{"formula": "Zr4TiNbN6", "sg": "P3m1", "case": "neutral Ti vacancy, 48-atom supercell", "xc": "r²SCAN+rVV10", "electronic DOS in a window of about ±0.4 eV centered on the Fermi energy [states/eV per atom]": 0.321}
{"formula": "Ta2Mo2Se5Te3", "sg": "P1", "case": "neutral Ta vacancy (next to 5 Se and 1 Te), 24-atom cell, from the pure elements", "xc": "TM", "remark": "doubtful: it includes the strain energy of another functional's geometry", "E_f [eV]": 3.44}